Simulation summary

Calculations on B2 RhAl (Pm-3m) (-1.5% biaxial strain in the (001) plane) with DFT-LDA yield a mean density of states in a window of roughly ±0.2 eV centred on EF of 0.317 states/eV per atom and an avg. Fermi velocity vF of 5.259 10⁵ m/s.
With r²SCAN, we obtain for L12 Pt₃In (#221) (+0.8% uniaxial strain along [110]) a mean density of states in a window of roughly ±0.2 eV centred on EF of 0.723 states/eV per atom, an avg. Fermi velocity vF of 4.160 10⁵ m/s, an energy relative to the unstrained structure of 0.623 meV/atom and an axial stress under uniaxial loading (tensile positive) of 1.492 GPa.
Calculations on Zr₃Ti₃GaBi₂ (#189) (+0.8% biaxial strain in the (0001) plane) with GGA-PBEsol yield a mean density of states in a window of roughly ±0.2 eV centred on EF of 0.421 states/eV per atom, an energy relative to the unstrained structure of 1.561 meV/atom and a ⟨σ∥⟩ (tension positive) of 1.513 GPa.
Calculations on ordered Mo₀.₅W₀.₅Co₂Ni (#65) (+1.2% biaxial strain in the (010) plane) with r2SCAN+rVV10 yield a mean density of states in a window of roughly ±0.2 eV centred on EF of 1.088 states/eV per atom, an energy relative to the unstrained structure of 3.754 meV/atom and a ⟨σ∥⟩ (tension positive) of 4.062 GPa.
Calculations on YPd₄Cu₂In (#166) with WC (remark: doubtful) yield a mean density of states in a window of roughly ±0.2 eV centred on EF of 0.455 states/eV per atom.
With GGA-PBEsol, we obtain for V₇Ru (#229) a mean density of states in a window of roughly ±0.2 eV centred on EF of 1.367 states/eV per atom.
With MS-PBEl, we obtain for Cr₃Zn (#65) a mean density of states in a window of roughly ±0.2 eV centred on EF of 0.577 states/eV per atom and an avg. Fermi velocity vF of 3.802 10⁵ m/s.
With HSE, we obtain for Hf₂Zr₂O (#123) a mean density of states in a window of roughly ±0.2 eV centred on EF of 0.496 states/eV per atom.
Calculations on Zr5Rh4Co (P4/mmm) with TASK yield a mean density of states in a window of roughly ±0.2 eV centred on EF of 0.906 states/eV per atom.
Calculations on Pb5Sn3 (P4/mmm) with r2SCAN-L (remark: doubtful) yield a mean density of states in a window of roughly ±0.2 eV centred on EF of 0.426 states/eV per atom.
Calculations on vanadium(IV) sulfide (#136) (+2.25% shear strain between [001] and [110]) with OFR2 yield a mean density of states in a window of roughly ±0.2 eV centred on EF of 0.844 states/eV per atom, an energy relative to the unstrained structure of 1.906 meV/atom and a shear component of the stress tensor of 1.623 GPa.
With LDA (VWN), we obtain for Ni₂C (#136) a mean density of states in a window of roughly ±0.2 eV centred on EF of 0.370 states/eV per atom.
Calculations on CsTlRuCl₆ (#216) with GGA-PBEsol yield a mean density of states in a window of roughly ±0.2 eV centred on EF of 0.679 states/eV per atom, a spin polarization near EF of -99.96 % and a highest spin magnetic moment among all atomic sites of 1.349 μB.
Calculations on Pt2FeCo (Imm2) with GGA-PBEsol yield a mean density of states in a window of roughly ±0.2 eV centred on EF of 0.993 states/eV per atom, an avg. Fermi velocity vF of 2.631 10⁵ m/s, a spin polarization near EF of -63.36 % and a highest spin magnetic moment among all atomic sites of 2.932 μB.
Calculations on Pd₂S₃ (#166) (at 4.5 GPa) with rev-vdW-DF2 yield a mean density of states in a window of roughly ±0.2 eV centred on EF of 0.302 states/eV per atom.
With r²SCAN, we obtain for ordered Sc₃Al₀.₅Ga₀.₅O (#69) (-1.5% uniaxial strain along [010]) a mean density of states in a window of roughly ±0.2 eV centred on EF of 0.518 states/eV per atom, an energy relative to the unstrained structure of 2.416 meV/atom and an axial stress under uniaxial loading (tensile positive) of -3.110 GPa.